According to ωB97M-V//ωB97X-D3(BJ), gaseous SiH3(NiPr2) (name: (diisopropylamino)silane (DIPAS)) has an energy of the optimised cation relative to the vertically ionised molecule of -0.38 eV.
At the r2SCAN-D4/SMD//B3LYP-D4 with no outer waters and a literature proton hydration energy level, the aqueous-phase conversion of [Cd(NO3)(H2O)5]⁺ to [Cd(NO3)(OH)(H2O)4] with release of H⁺ (ligand, in any protonation state: nitrate) (remark: the same calculation in ωB97M-V/SMD missed its lab check; the method's mean absolute error on like measurements is 4.0 log units) shows a −log₁₀ Ka (T = 25 °C) of 12.8.
According to rev-vdW-DF2, the reaction Co(tmeda)Cl2* → CoCl2* + tmeda* on Co(0001) (tmeda: tetramethylethylenediamine) (remark: this method missed its lab check; a lower path, on which other bonds change too, may exist; the barrier may be far too high, as the path may not begin at the reactant's lowest pose; it probably has a faster way to split; only an estimate, as no saddle converged) has a transition-state level on the energy profile, with the gas-phase reactant as zero of -1.37 eV.
According to PBE0-D3(BJ)//ωB97X-D3(BJ), the gas-phase dissociative electron attachment e⁻ + SeCl(NMe2) → SeCl⁻ + NMe2 (remark: not checked against measurements) has a thermodynamic threshold (T = 0 K) of -0.07 eV.
According to optB88-vdW//r2SCAN+rVV10, the reaction O-H* + MoO2Cl2 → O-MoO2Cl* + HCl at a full inhibitor layer of (dimethylamino)trimethylsilane (bound by SiMe3(NMe2) + H* → SiC3H9* + C2H7N; 2.5 per nm²), less one molecule per cell, on a-HfO2 (6.7 OH/nm²) (A = 1.19 nm² per cell) (remark: not checked against measurements; one patch of a glass that a learned potential made) has a ΔE‡ relative to the separated reactants of -0.78 eV, a surface reaction barrier starting from the adsorbed state of 0.69 eV, a transition-state destabilization by the inhibitor (positive if raised), inhibited minus uninhibited surface at their respective best sites of 0.19 eV, an energy of the adsorbed products relative to the separated reactants of -1.20 eV and a net reaction energy with reactants and products at infinite separation of -0.72 eV.
At the LAK on r2SCAN geometries level, an In atom (bonded to 6 O at 2.07 to 2.63 Å) in In-Ga-Zn oxide (amorphous, 10:1:1 metal atomic ratio) (no defects, quench #3) (remark: such values missed their lab check, which had only other elements; a learned potential made the glass; the sign means little, as η is near 1) shows a QCC C_Q for In-115 of -258 MHz.
At the BEEF-vdW + harmonic transition-state theory on rescaled rev-vdW-DF2 geometries and vibrations level, diffusion of subsurface H toward the Al-terminated Al3Ta(110) surface (hydrogen at 1.4 atoms/nm², resurfacing from the most favorable site at most 2.15 Å deep to the most favorable surface site, quantum tunneling not included) (remark: not checked against measurements) shows a base-10 logarithm of the rate constant in s⁻¹ at 200 °C of 10.0, a base-10 logarithm of the rate constant in s⁻¹ at 300 °C of 10.5 and a base-10 logarithm of the rate constant in s⁻¹ at 400 °C of 10.9.
According to ωB97M-V//r2SCAN+rVV10, the reaction OctPO3H2 → C8H18O3P* + H* (by O-H scission, opening one of the surface's Si-N bonds; OctPO3H2 = octylphosphonic acid) on amorphous Si3N4 with 4.3 NH2 and 4.3 NH per nm² (2.33 nm² cell) (remark: not checked against measurements; its edge-sharing tetrahedra may be unusually reactive; one patch of a glass that a learned potential made; the slab has a lower form) has an energy of the adsorbed products relative to the separated reactants of -2.06 eV.
At the r²SCAN level, a Zn atom (bonded to 4 O; 3.16 Å from the defect) at interstitial H (charge +1; as a hydroxyl; nearest metals In at 2.6 Å, In at 2.6 Å, In at 2.7 Å, Ga at 2.8 Å and Ga at 2.9 Å) in In-Ga-Zn oxide (amorphous, 3:1:2 metal atomic ratio) (remark: such values missed their lab check; a learned potential made the glass) shows a C_Q(⁶⁷Zn) of 27.0 MHz and a quadrupolar asymmetry parameter ηQ of 0.65.
According to RPBE//rev-vdW-DF2, Mo(111): cyclo[CH2CH2CH2CH2CH2CH2]* → cyclo[CH2CH2CH2CH2CH2CH]* + H* has a transition-state level on the energy profile, with the gas-phase reactant as zero of 1.09 eV.
According to HSE, one added water molecule (whole or as two hydroxyls) in amorphous In-Ga-Zn oxide (In:Ga:Zn = 2:1:3) (at a site beside a void where it rests at charge 0 as two hydroxyls, with O bonded to Zn at 1.92 Å, Zn at 2.01 Å, In at 2.25 Å, and O bonded to Zn at 1.92 Å, Zn at 2.06 Å, Zn at 2.20 Å) (remark: a learned potential made the glass; not checked against measurements, and a related check on crystals missed; one site in one model) has an energy difference ΔE (two hydroxyls minus intact molecule) of -0.38 eV.
At the r²SCAN level, an In atom (neighbours O at 2.07, 2.09, 2.14, 2.25 and 2.29 Å; nearest metal Ga at 3.02 Å; 5.42 Å from the defect) at an O vacancy (charge +1; the missing O was bonded to 2 In, 1 Ga and 1 Zn; nearest metals Ga at 1.8 Å, Zn at 1.9 Å, In at 2.7 Å, In at 2.7 Å and Zn at 3.3 Å) in amorphous In-Ga-Zn oxide (In:Ga:Zn = 2:1:2) (remark: not checked against measurements; a learned potential made the glass; this method's Ga and In couplings were 30 to 70% too small in two measured radicals; the isotropic part lacks core polarization; this form is never the stable one in HSE06) shows a ¹¹⁵In isotropic hyperfine coupling constant of 38.5 MHz, an A_min(¹¹⁵In) (hyperfine principal value of smallest magnitude) of 37.8 MHz, an intermediate-magnitude principal value of the ¹¹⁵In hyperfine tensor of 38.4 MHz and a ¹¹⁵In A-tensor principal value (largest by absolute value) of 39.3 MHz.